First-principles data

NiIr2(001) surface (Pnma), 11.8 Å film
functional: r²SCAN
density of states within about 0.2 eV of the Fermi energy: 1.535 states/eV per atom

In4ZnMg3As4Se4 (R3m)
functional: r²SCAN
cell volume per atom: 27.1 Å^3/atom

SnAl2Sr3O9 (P-3m1), neutral interstitial hydrogen, 45-atom cell
functional: HSE
density of states within about 0.4 eV of the Fermi energy: 0.373 states/eV per atom

Cu2Ag3(101) surface (P4/mmm), 11.1 Å film
functional: HISS
theoretical electronic band gap: 0.00 eV